Calculated properties

bare Mo(110) versus methylated amorphous SiO₂ (SiOCH model) with 2.8 Si-CH₃ per nm² and 1.4 OH per nm², initial uptake of Mo(CO)6 with no inhibitor, precursor supplied at 10 Pa by transition-state theory on rev-vdW-DF2//r²SCAN+rVV10 (no better than guessing on published processes) (remark: this method missed its lab check on sticking probabilities; first steps on ideal surfaces, not a film's selectivity; one patch of a glass that a learned potential made; the slab may have a lower form; this approach missed its lab check on selectivity; uptake on Mo(110) may be too high) => log10 of the uptake rate ratio of Mo(110) to SiOCH at 150 °C 14.6, log10 of the uptake rate ratio of Mo(110) to SiOCH at 250 °C 12.5, log10 of the uptake rate ratio of Mo(110) to SiOCH at 350 °C 11.0